Computed values

1. Tl2Ge2S3 [R-3m]: r2SCAN+rVV10 ρ_calc 6.56 g/cm3, energy relative to the most stable decomposition products 154 meV/atom, cohesion energy 3.42 eV/atom, density of states at the Fermi energy 0.01 per eV per atom
2. tritin tetroxide (Sn3O4) [P21/c]: r²SCAN ρ_calc 5.94 g/cm3, energy relative to the most stable decomposition products 15 meV/atom, cohesion energy 4.61 eV/atom
3. SrYGa2 [Pmmn]: GGA-PBE ρ_calc 4.75 g/cm3, energy relative to the most stable decomposition products 35 meV/atom, cohesion energy 3.27 eV/atom, density of states at the Fermi energy 0.70 per eV per atom
4. Ba2TeCl2 [P-3m1]: r2SCAN+rVV10 ρ_calc 4.29 g/cm3, energy relative to the most stable decomposition products 18 meV/atom, cohesion energy 4.56 eV/atom
5. cesium hexafluoronickelate(IV) (Cs2NiF6) [Fm-3m]: r2SCAN+U ρ_calc 4.14 g/cm3, energy relative to the most stable decomposition products -108 meV/atom
6. ZrPdP [Pnma]: r²SCAN ρ_calc 7.95 g/cm3, energy relative to the most stable decomposition products 27 meV/atom, cohesion energy 5.55 eV/atom, density of states at the Fermi energy 0.45 per eV per atom
7. SrCuSi [P63/mmc]: GGA-PBEsol ρ_calc 4.52 g/cm3, density of states at the Fermi energy 0.74 per eV per atom
8. CsCl-type LuPd [Pm-3m]: GGA-PBE ρ_calc 11.42 g/cm3, energy relative to the most stable decomposition products 8 meV/atom, cohesion energy 4.85 eV/atom, density of states at the Fermi energy 0.56 per eV per atom
9. Mn18Al24Pb5 [P4/mmm]: r²SCAN ρ_calc 5.92 g/cm3, energy relative to the most stable decomposition products 33 meV/atom, cohesion energy 3.61 eV/atom, density of states at the Fermi energy 0.42 per eV per atom
10. Pd2TiAl [P63/mmc]: r²SCAN ρ_calc 7.57 g/cm3, cohesion energy 4.81 eV/atom, density of states at the Fermi energy 0.74 per eV per atom
11. zinc disulfide (ZnS2) [P212121]: r²SCAN ρ_calc 3.28 g/cm3, cohesion energy 2.91 eV/atom
12. Gd5Pd2Bi [I4/mcm]: r²SCAN ρ_calc 9.25 g/cm3, energy relative to the most stable decomposition products 27 meV/atom, cohesion energy 4.53 eV/atom, density of states at the Fermi energy 0.96 per eV per atom